At the r2SCAN level, orthorhombic C2 La1 Na1 O6 [Pmc2₁, orthorhombic] shows a F_vib(50 K) of 99 meV atom⁻¹, a F_vib(100 K) of 97 meV atom⁻¹, a F_vib(200 K) of 88 meV atom⁻¹, a F_vib(298 K) of 71 meV atom⁻¹, a F_vib(600 K) of -9 meV atom⁻¹ and a F_vib(1000 K) of -166 meV atom⁻¹.
According to r2SCAN+rVV10, monoclinic CH₃O₃PSn [P2₁/c, monoclinic] has a F_vib(50 K) of 157 meV atom⁻¹, a F_vib(100 K) of 155 meV atom⁻¹, a F_vib(200 K) of 146 meV atom⁻¹, a F_vib(298 K) of 132 meV atom⁻¹, a F_vib(600 K) of 63 meV atom⁻¹ and a F_vib(1000 K) of -72 meV atom⁻¹.